{"compound": "NbPd2", "space_group": "Immm", "system": "at 2 GPa", "method": "TM", "D(E) averaged from about 0.2 eV below to about 0.2 eV above E_F [states/eV per atom]": 0.611, "⟨v_F⟩ [10⁵ m/s]": 5.551}